Computed values

Calculations on the reaction MoOCl4 → MoCl4* + O* on bare TiC(100) (1.21 nm² cell) with r²SCAN+rVV10 (remark: not checked against measurements) yield a ΔE, separated reactants → adsorbed products, annealed surface of -4.50 eV. With r²SCAN+rVV10, we obtain for the reaction Ru(tmm)(CO)3 → Ru(tmm)(CO)2* + CO* (Ru(tmm)(CO)3 = tricarbonyl(trimethylenemethane)ruthenium) at a full inhibitor layer of 1,3-diisopropylimidazol-2-ylidene (bound by IiPr → IiPr*; 1.3 per nm²) on bare Cu(111) slab (1.48 nm² supercell) (remark: not checked against measurements; the inhibitors move aside, over an unknown barrier) a ΔE, separated reactants → adsorbed products of -0.60 eV. With HSE06-D3(BJ)//r²SCAN+rVV10, we obtain for the reaction Ru(EtCp)* + H2 → RuH(EtCp)* + H* (with that H on an atom that held the fragment) on a-SiO$_{2}$ at 4.1 OH nm⁻² with surface-bound O-Ru(EtCp)* from the Ru(EtCp)(pyrrolyl) + O-H* ligand-exchange step with pyrrole elimination (1.45 nm² supercell) (remark: not checked against measurements; one patch of a glass that a learned potential made; the precursor's own reaction is doubtful; the slab has a lower form) a ΔE, separated reactants → adsorbed products of 0.40 eV. With HSE06-D3(BJ)//r²SCAN+rVV10, we obtain for the reaction HfCl4 → HfCl3* + Cl* at a full inhibitor layer of butyl(dimethylamino)dimethylsilane (bound by SiMe2(nBu)(NMe2) + H* → SiC6H15* + C2H7N; 2.5 per nm²) on amorphous HfO2 with 6.7 OH per nm² (1.19 nm² cell) (remark: not checked against measurements; in the adsorbed product the ligand only bridges to the surface; one patch of a glass that a learned potential made; other bonds change too) a ΔE, separated reactants → adsorbed products of -1.78 eV. With transition-state theory on r²SCAN+rVV10, we obtain for the reaction Si-H* + MoCl5 → Si-Cl* + MoHCl4 at a full inhibitor layer of butanethiol (bound by BuSH + NH2* → C4H9S* + NH3; 3.4 per nm²) on Si(100)-(2×1), with one NH2 and one H on each dimer, and every NH2 on the same side of the row (1.18 nm² cell, gas at 10 Pa) (remark: not checked against measurements; from a constrained structure, not a true saddle; the true top may be higher; with estimated vibrations) a log10 A (s⁻¹), reaction from the adsorbed state, 400 °C of 10.6, a log10 of the rate constant from the adsorbed state in s⁻¹ at 400 °C of 6.2, a base-10 logarithm of the reverse rate coefficient in s⁻¹ at 400 °C of 8.7 and a log10 γ (γ = reaction probability per collision) at 400 °C of -6.5. With transition-state theory on r²SCAN+rVV10, we obtain for bis(cyclopentadienyl)dimethylhafnium adsorbed on wurtzite CoO(0001) with 5.7 bridging OH per nm² (a model of cobalt's native oxide) (1.40 nm² cell, gas at 10 Pa) (remark: not checked against measurements) a log10(equilibrium coverage) of the molecularly adsorbed species at 250 °C, as a fraction of sites and with reactions neglected of -6.3. With r²SCAN+rVV10, we obtain for AlCl3 adsorbed on a full inhibitor layer of butanethiol (bound by BuSH → C4H9S* + ½ H2; 5.9 per nm²), less one molecule per cell, on bare Mo(110) slab (1.54 nm² supercell) (remark: not checked against measurements; it binds more strongly between the inhibitors) an adsorption energy for molecular (undissociated) adsorption, negative if favourable of -0.50 eV. Calculations on the reaction Ru(chd)(CO)3 → C9H7O3Ru* + H* (by C-H scission; Ru(chd)(CO)3 = tricarbonyl(1,3-cyclohexadiene)ruthenium) on amorphous WO$_{3}$ with 4.1 OH/nm² (model of the native oxide on W) (1.46 nm² supercell) with optB88-vdW//r²SCAN+rVV10 (remark: r2SCAN+rVV10 missed its lab check on barriers; a higher saddle may lie on the way; an unconfirmed saddle; one patch of a glass that a learned potential made) yield an energy barrier with respect to the adsorbed state of 2.12 eV and a transition-state level, with the zero of energy at the separated reactants of 1.22 eV.